Compound	Space group	Case	Method	Minimum Ti-Cu distance [Å]	Displacement of Ti from the ideal lattice site [Å]
Cu	Fm-3m	Al-Ti pair (Al on Cu's site and Ti on Cu's site), 108-site supercell, 3.55 Å apart, on lattice sites 3.57 Å apart, sharing 4 host neighbours	r2SCAN meta-GGA	2.57	0.01